Q: What does r²SCAN give for ScLiSe2 in No. 160?
A: The static k value is 14.

Q: What does PBEsol give for K3TeF in Pm-3m?
A: The static k value is 9.

Task: estimate the PBEsol result for La2ZnTiO6 in No. 148.
Answer: static k value 117
Measurements on La(Zn0.5Ti0.5)O3 (alloy, P21/c) find a static permittivity of 34 (ceramic, microwave frequency).

Q: What does r²SCAN give for BaMgC2O6 in No. 148 (same cell size and shape as SrMgC2O6)?
A: The static k value is 9.

Task: estimate the r²SCAN result for Al4CO4 in No. 36.
Answer: static k value 6

Q: What does r2SCAN+D4 give for ordered K0.5Rb0.5LiTe in No. 99?
A: The static k value is 8.

Q: What does PBEsol give for LaCuO2 in P63/mmc?
A: The static k value is 12.

Task: estimate the PBEsol result for Ga2TaNbO8 in P2.
Answer: static k value 24

Q: What does PBEsol give for ordered LaTlS0.5Se1.5 in No. 156?
A: The static k value is 21.

Task: estimate the PBEsol result for MgCd2HgS4 in Pm (+2.4% uniaxial strain along [001], other dimensions held) (remark: doubtful).
Answer: static k value 11

Task: estimate the PBEsol result for ordered Ba0.75Sr0.25HfO3 in No. 38.
Answer: static k value 50

Q: What does PBEsol give for AgBiO2 in No. 12?
A: The static k value is 23.

Task: estimate the PBEsol result for CsRb2AgF4 in No. 44.
Answer: static k value 8

Task: estimate the PBEsol result for ordered Sn0.5Ge0.25Si0.25O2 in No. 35.
Answer: static k value 15

Task: estimate the r²SCAN result for SrCa2As2 in No. 164 (biaxially strained by -1.2% in the (0001) plane).
Answer: static k value 13

Q: What does PBEsol give for rhombohedral CdSnO3 (biaxially strained by -1.2% in the (10-10) plane) (remark: doubtful)?
A: The static k value is 12.

Task: estimate the PBEsol result for SrNiSeO6 in P312 (on the lattice of SrNiTeO6) (remark: doubtful).
Answer: static k value 13

Q: What does PBEsol give for BiSb3O8 in No. 5 (+3% biaxial strain in (001), no Poisson relaxation)?
A: The static k value is 25.

Task: estimate the PBEsol result for CdIn2S4 in No. 121 (strained +4.5% in shear between [001] and [100]) (remark: doubtful).
Answer: static k value 10
When unstrained CdIn2S4 (Fd-3m) is measured, the static permittivity is 17.

Task: estimate the r²SCAN result for BeCd4S5 in No. 82 (P = 2 GPa).
Answer: static k value 9

Q: What does r²SCAN give for BaSi6N8O in No. 44 (biaxially strained by -2.4% in the (001) plane)?
A: The static k value is 11.

Q: What does PBEsol give for Tl3TaTe4 in I-43m (remark: doubtful)?
A: The static k value is 23.

Task: estimate the r²SCAN result for BeZn4SSe4 in R3m.
Answer: static k value 9

Q: What does PBEsol give for In2AlGaB2N6 in P1 (at 1.5 GPa)?
A: The static k value is 12.

Task: estimate the PBEsol result for ordered Mg0.6Zn0.4S0.6Se0.4 in No. 160 (P = 1 GPa).
Answer: static k value 8

Q: What does r²SCAN give for YLuGe2O7 in No. 5 (remark: doubtful: the cells may differ in a second way, such as a distortion that only some of them made, so their differences needn't come from the stated change)?
A: The static k value is 10.

Task: estimate the PBEsol result for CsRbMg3SiAs4 in No. 3 (remark: doubtful).
Answer: static k value 14

Q: What does r²SCAN give for AsP3 in No. 146?
A: The static k value is 14.

Q: What does PBEsol give for TaPtGa in F-43m (remark: doubtful)?
A: The static k value is 26.

Task: estimate the PBEsol result for AuAsO4 in No. 82.
Answer: static k value 7

Task: estimate the PBEsol result for LaLuV2O8 in No. 119 (biaxially strained by +0.5% in the (001) plane).
Answer: static k value 13

Task: estimate the PBEsol result for Sr2AlTaO6 in No. 148.
Answer: static k value 26
As measured, Sr2AlTaO6 (Fm-3m) has a static permittivity of 12.